Compound & Space group & Theory & Result \\
\hline
Ni2AlSi2 & P-3m1 & MACE-MPA-0 (machine-learned potential) & incompressibility 151 GPa \\
Nb$_2$MoNi & P4/mmm, no. 123 & SCAN & density of states within about 0.2 eV of the Fermi energy 0.919 states/eV per atom; Fermi-surface average of v$_F$ 3.343 10⁵ m/s \\
ScAlWO$_6$ & P-31c, no. 163 & r²SCAN+D3(BJ) & static dielectric constant κ 34.6 \\
AlSe & Fm-3m, no. 225 & HSE06 hybrid DFT & calculated band-gap energy 0.00 eV \\